DFT results

According to ωB97M-V//r²SCAN+rVV10, the reaction O-H* + RuO4 → O-RuO3(OH)* at a full inhibitor layer of CF3COOH (bound by CF3COOH + OH* → C2O2F3* + H2O; 3.4 per nm²), less one molecule per cell, on a-SiO2 with an OH site density of 4.1 sites/nm² (1.45 nm² supercell) (remark: not checked against measurements; its electronic state is in doubt; one patch of a glass that a learned potential made; the slab has a lower form) has a final-state energy with products adsorbed, relative to reactants at infinite separation of 0.73 eV.
According to RPBE//rev-vdW-DF2, the step from cyclo[CCH(O)CHCHCH]* and O* (initial state) to cyclo[CCCH(O)CHCH]* and OH* (final state) on the Ru(10-15) facet (remark: not checked against measurements) has a ΔEr (each adsorbed species calculated separately) of 0.14 eV.
At the rev-vdW-DF2 level, the reaction MoH(EtCp)* → Mo(EtCp)* + H* on Mo(110) (remark: this method puts whole depositions too far uphill) shows a ΔEr (each adsorbed species calculated separately) of 0.06 eV.